Simulation summary

Calculations on Mg4Rh2In3 (C2/m) with DFT (r2SCAN) yield a reflectivity (450 nm) of 47 %, a reflectivity (550 nm) of 50 %, a reflectivity (633 nm) of 55 % and a reflectivity (650 nm) of 56 %.

With DFT (r2SCAN), we obtain for Sr4Pt2Al3 (C2/m) a reflectivity (450 nm) of 44 %, a reflectivity (550 nm) of 54 %, a reflectivity (633 nm) of 62 % and a reflectivity (650 nm) of 62 %.

Calculations on SrLa3Ru (Pm-3m) with DFT (r2SCAN) yield a reflectivity (450 nm) of 52 %, a reflectivity (550 nm) of 52 %, a reflectivity (633 nm) of 46 % and a reflectivity (650 nm) of 46 %.

With DFT (r2SCAN), we obtain for ZrCoAl3 (Pnma) a reflectivity (450 nm) of 48 %, a reflectivity (550 nm) of 45 %, a reflectivity (633 nm) of 47 % and a reflectivity (650 nm) of 47 %.

Calculations on Ag5GaTe6 (C2/m) with r2SCAN+rVV10 yield a reflectivity (450 nm) of 32 %, a reflectivity (550 nm) of 38 %, a reflectivity (633 nm) of 47 % and a reflectivity (650 nm) of 50 %.

With DFT (r2SCAN), we obtain for BaYPd2Al4 (Amm2) a reflectivity (450 nm) of 47 %, a reflectivity (550 nm) of 53 %, a reflectivity (633 nm) of 52 % and a reflectivity (650 nm) of 51 %.

Calculations on ThNi2Sn2 (P4/nmm) with DFT (r2SCAN) yield a reflectivity (450 nm) of 42 %, a reflectivity (550 nm) of 46 %, a reflectivity (633 nm) of 51 % and a reflectivity (650 nm) of 52 %.

With DFT (r2SCAN), we obtain for NbAu (Cmme) a reflectivity (450 nm) of 59 %, a reflectivity (550 nm) of 56 %, a reflectivity (633 nm) of 60 % and a reflectivity (650 nm) of 61 %.

Calculations on SmAgSi (P-62m) with DFT (r2SCAN) yield a reflectivity (450 nm) of 51 %, a reflectivity (550 nm) of 48 %, a reflectivity (633 nm) of 47 % and a reflectivity (650 nm) of 47 %.

Calculations on ScNiRu2B (P4/mmm) with DFT (r2SCAN) yield a reflectivity (450 nm) of 52 %, a reflectivity (550 nm) of 52 %, a reflectivity (633 nm) of 53 % and a reflectivity (650 nm) of 53 %.

Calculations on AgMo6Se8 (R-3) with DFT (r2SCAN) yield a reflectivity (450 nm) of 40 %, a reflectivity (550 nm) of 44 %, a reflectivity (633 nm) of 41 % and a reflectivity (650 nm) of 41 %.

Calculations on Sr2AgSn (P4/mmm) with DFT (r2SCAN) yield a reflectivity (450 nm) of 48 %, a reflectivity (550 nm) of 52 %, a reflectivity (633 nm) of 54 % and a reflectivity (650 nm) of 56 %.

With DFT (r2SCAN), we obtain for LaRh2Cu3 (P6/mmm) a reflectivity (450 nm) of 58 %, a reflectivity (550 nm) of 59 %, a reflectivity (633 nm) of 66 % and a reflectivity (650 nm) of 67 %.

Calculations on CuMn3O8 (R-3m) with r2SCAN+U+rVV10 yield a reflectivity (450 nm) of 30 %, a reflectivity (550 nm) of 22 %, a reflectivity (633 nm) of 24 % and a reflectivity (650 nm) of 24 %.

Calculations on Sc6Al2CO (Fm-3m) with DFT (r2SCAN) yield a reflectivity (450 nm) of 54 %, a reflectivity (550 nm) of 55 %, a reflectivity (633 nm) of 51 % and a reflectivity (650 nm) of 50 %.

With DFT (r2SCAN), we obtain for Sr2Cu6As3 (P-62m) a reflectivity (450 nm) of 47 %, a reflectivity (550 nm) of 38 %, a reflectivity (633 nm) of 43 % and a reflectivity (650 nm) of 43 %.

Calculations on NiRh4ZnGa2 (P4/mmm) with DFT (r2SCAN) yield a reflectivity (450 nm) of 54 %, a reflectivity (550 nm) of 57 %, a reflectivity (633 nm) of 59 % and a reflectivity (650 nm) of 58 %.

Calculations on PdCu4Ag (F-43m) with DFT (r2SCAN) yield a reflectivity (450 nm) of 60 %, a reflectivity (550 nm) of 65 %, a reflectivity (633 nm) of 62 % and a reflectivity (650 nm) of 62 %.

With r2SCAN+U, we obtain for Mg2FeO4 (Fd-3m) a reflectivity (450 nm) of 6 %, a reflectivity (550 nm) of 1 %, a reflectivity (633 nm) of 20 % and a reflectivity (650 nm) of 45 %.

Calculations on Zr5Ir2Bi2 (Cmce) with DFT (r2SCAN) yield a reflectivity (450 nm) of 45 %, a reflectivity (550 nm) of 45 %, a reflectivity (633 nm) of 48 % and a reflectivity (650 nm) of 49 %.

Calculations on Pr3Pt4 (R-3) with DFT (r2SCAN) yield a reflectivity (450 nm) of 49 %, a reflectivity (550 nm) of 51 %, a reflectivity (633 nm) of 55 % and a reflectivity (650 nm) of 55 %.

With DFT (r2SCAN), we obtain for Fe3Co (Cmcm) a reflectivity (450 nm) of 52 %, a reflectivity (550 nm) of 54 %, a reflectivity (633 nm) of 55 % and a reflectivity (650 nm) of 55 %.

Calculations on NiRhPdPt (I-4m2) with DFT (r2SCAN) yield a reflectivity (450 nm) of 67 %, a reflectivity (550 nm) of 73 %, a reflectivity (633 nm) of 74 % and a reflectivity (650 nm) of 74 %.

With DFT (r2SCAN), we obtain for ScCu2Au8 (C2/m) a reflectivity (450 nm) of 56 %, a reflectivity (550 nm) of 58 %, a reflectivity (633 nm) of 64 % and a reflectivity (650 nm) of 65 %.

With DFT (r2SCAN), we obtain for CaHgSi (Cmcm) a reflectivity (450 nm) of 47 %, a reflectivity (550 nm) of 43 %, a reflectivity (633 nm) of 46 % and a reflectivity (650 nm) of 46 %.

With DFT (r2SCAN), we obtain for Zr3Ir2Si3 (Cmcm) a reflectivity (450 nm) of 47 %, a reflectivity (550 nm) of 46 %, a reflectivity (633 nm) of 47 % and a reflectivity (650 nm) of 47 %.

With DFT (r2SCAN), we obtain for Zr2Co3Ga (P63/mmc) a reflectivity (450 nm) of 62 %, a reflectivity (550 nm) of 61 %, a reflectivity (633 nm) of 57 % and a reflectivity (650 nm) of 56 %.

Calculations on Y2GeS (I41/amd) with DFT (r2SCAN) yield a reflectivity (450 nm) of 35 %, a reflectivity (550 nm) of 35 %, a reflectivity (633 nm) of 37 % and a reflectivity (650 nm) of 38 %.

Calculations on BaAg3In2 (P6/mmm) with DFT (r2SCAN) yield a reflectivity (450 nm) of 61 %, a reflectivity (550 nm) of 69 %, a reflectivity (633 nm) of 69 % and a reflectivity (650 nm) of 68 %.

Calculations on Ni8P2S (C2/m) with DFT (r2SCAN) yield a reflectivity (450 nm) of 48 %, a reflectivity (550 nm) of 56 %, a reflectivity (633 nm) of 58 % and a reflectivity (650 nm) of 58 %.

Calculations on La2MgSn (P4/mmm) with DFT (r2SCAN) yield a reflectivity (450 nm) of 52 %, a reflectivity (550 nm) of 52 %, a reflectivity (633 nm) of 55 % and a reflectivity (650 nm) of 55 %.

Calculations on TaFeIrGa (F-43m) with DFT (r2SCAN) yield a reflectivity (450 nm) of 45 %, a reflectivity (550 nm) of 47 %, a reflectivity (633 nm) of 47 % and a reflectivity (650 nm) of 47 %.